Calculated properties

formula  space group  case  method  remark  result
Ru atom dissolved interstitially in amorphous Si$_{3}$N$_{4}$  -  charge +1, Fermi level at mid-gap, mean over cells' lowest sites  PBEsol on r²SCAN geometries  not checked against measurements; a learned potential made the glass; the guest binds to a flaw of the glass in some cells  E$_{sol}$ (ref. bulk Ru) 2.74 eV; solution energy relative to an isolated Ru atom -5.03 eV
P2O5-SiO2 glass with an atomic ratio Si:P of 8:1 (model composition Si$_{32}$P$_{4}$O$_{74}$)  -  one CH4 molecule, at one cell's lowest site, centred 3.07 Å from the nearest atom of the undisturbed glass, closest contact H to O 2.73 Å  r²SCAN+rVV10  not checked against measurements; the glass is a bond-switching model  incorporation energy E$_{inc}$ (free-gas reference, negative means bound) -0.32 eV; zero-point energy correction to the solution energy 0.05 eV
Re  P63/mmc  Mo on Re's site  RPBE on r²SCAN geometries  not checked against measurements  dissolution energy of Mo, referenced to bulk Mo 0.49 eV
Mo atom dissolved interstitially in amorphous AlN  -  charge +2, Fermi level at mid-gap, mean over cells' lowest sites  DD-PBE0 on r²SCAN geometries  not checked against measurements; a learned potential made the glass  solution energy relative to an isolated Mo atom -2.24 eV
SiOCN (amorphous, 11 at% H, model formula Si$_{40}$O$_{40}$N$_{18}$C$_{10}$H$_{14}$)  -  one Ne atom, at one cell's lowest site, centred 2.65 Å from the nearest atom of the undisturbed glass, closest contact Ne to H 2.65 Å  rev-vdW-DF2 on r²SCAN+rVV10 geometries  not checked against measurements; the glass is a bond-switching model  incorporation energy E$_{inc}$ (free-gas reference, negative means bound) -0.10 eV
borophosphosilicate glass with three B and two P to 14 Si (modelled as Si28B6P4O75)  -  one H2 molecule, at one cell's lowest site, centred 2.86 Å from the nearest atom of the undisturbed glass, closest contact H to B 2.84 Å  rev-vdW-DF2 on r²SCAN+rVV10 geometries  not checked against measurements; the glass is a bond-switching model  incorporation energy E$_{inc}$ (free-gas reference, negative means bound) -0.14 eV
amorphous SiO2 with one OH group to six Si (modelled as Si36O75H6)  -  one triplet O2 molecule, at one cell's lowest site, centred 3 Å from the nearest atom of the undisturbed glass, closest contact O to O 2.97 Å  rev-vdW-DF2 on r²SCAN+rVV10 geometries  not checked against measurements; the glass is a bond-switching model; the search can miss sites where the gas takes an electron or reacts  incorporation energy E$_{inc}$ (free-gas reference, negative means bound) -0.28 eV
hydrogenated amorphous silicon nitride (SiN:H) with 20% H (modelled as Si44N62H26)  -  one H2 molecule, at one cell's lowest site, centred 2.37 Å from the nearest atom of the undisturbed glass, closest contact H to H 2.38 Å  r²SCAN on r²SCAN+rVV10 geometries  not checked against measurements; the glass is a bond-switching model  incorporation energy E$_{inc}$ (free-gas reference, negative means bound) -0.07 eV
Ta atom dissolved interstitially in amorphous TaN  -  relaxed from the largest voids, mean over sites  PBEsol on r²SCAN geometries  not checked against measurements; a learned potential made the glass  E$_{sol}$ (ref. bulk Ta) -0.10 eV
copper dialuminide  I4/mcm  $\mathrm{Ta_{Cu}}$ center  PBEsol on r²SCAN geometries  not checked against measurements  heat of solution of tantalum (references: bulk Ta and bulk Cu) 2.01 eV
iridium  Fm$\bar{3}$m  S trapped at a vacancy, S next to 8 Ir, including the vacancy's formation, S taken from H2S with release of H2  r²SCAN+rVV10 on rescaled r²SCAN geometries  not checked against measurements  heat of solution without zero-point correction 2.57 eV; solution energy E$_{sol}$ with r²SCAN ZPE 2.48 eV
elemental iron  Im$\bar{3}$m  C trapped at a vacancy, ferromagnetic, C next to 5 Fe, including the vacancy's formation, C taken from diamond  PBEsol on rescaled RPBE geometries  not checked against measurements  heat of solution without zero-point correction 2.25 eV
In atom dissolved interstitially in amorphous Si$_{2}$N$_{2}$O  -  charge +3, Fermi level at mid-gap, mean over cells' lowest sites  r²SCAN+rVV10 on r²SCAN geometries  not checked against measurements; a learned potential made the glass; the guest binds to a flaw of the glass in some cells  E$_{sol}$ (ref. bulk In) 5.15 eV; solution energy relative to an isolated In atom 2.50 eV
amorphous sp²-bonded BN  -  one Ar atom, at one cell's lowest site, centred 3.17 Å from the nearest atom of the undisturbed glass, closest contact Ar to B 3.17 Å  rev-vdW-DF2 on r²SCAN+rVV10 geometries  not checked against measurements; the glass is a bond-switching model  incorporation energy E$_{inc}$ (free-gas reference, negative means bound) -0.34 eV
Zn atom dissolved interstitially in amorphous Si$_{4}$O$_{5}$N$_{2}$  -  charge 0, mean over cells' lowest sites  PBEsol on r²SCAN geometries  not checked against measurements; a learned potential made the glass  E$_{sol}$ (ref. bulk Zn) 0.79 eV; solution energy relative to an isolated Zn atom -0.80 eV
Mo$_{3}$Al  Pm$\bar{3}$n  O trapped at a vacancy of Al, O next to 4 Mo, including the vacancy's formation, O taken from O2 gas, removed Al referred to the pure element  RPBE on rescaled r²SCAN geometries  not checked against measurements  heat of solution without zero-point correction 2.24 eV; solution energy E$_{sol}$ with r²SCAN ZPE 2.27 eV